DFT results

When a neutral Li interstitial defect (Li_i) in orthorhombic Se (space group P212121) (32-atom cell, from the pure elements) is calculated with rVV10, the E_f is -1.47 eV.

We ran DFT-r2SCAN on a neutral Sc antisite on the Ni site (ScNi) in tetragonal MgSc2Ni (space group P4/mmm) (32-atom cell) and found that its average outward relaxation of the first-neighbor shell around the defect is 0.205 Å and its largest atomic shift in the host crystal is 0.266 Å.

We ran r2SCAN+D4 on tetragonal LaBiO2Te (space group I4mm) and found that its mean atomic volume is 21.1 Å^3/atom.

We ran PET-OMat-S (machine-learned potential) on a neutral Ni-on-Pt antisite in PtNiCu6 (space group C2/m) (32-atom cell, from the pure elements) and found that its E_f is 0.58 eV.

When a neutral C vacancy (VC) (site 5 of 6) in triclinic Ta3Nb2TiC6 (space group P1) (24-atom cell, from the pure elements) is calculated with DFT-r2SCAN, the E_f is 0.84 eV.

When tetragonal ScTi4Ir5 (space group P4/mmm) is calculated with DFT-HSE06, the calculated E_g is 0.00 eV.

When the (11-20) surface of HgAsP (space group P3m1) (7.0 Å film) is calculated with HISS (remark: doubtful: it includes the strain energy of another functional's geometry), the surface energy γ is 0.33 J/m^2.

When B replacing C (BC) (next to 1 C) in monoclinic YC2 (space group C2/m) (1 in 16) is calculated with rVV10, the density of states N(E) averaged over approximately E_F ± 0.4 eV is 0.215 states/eV per atom.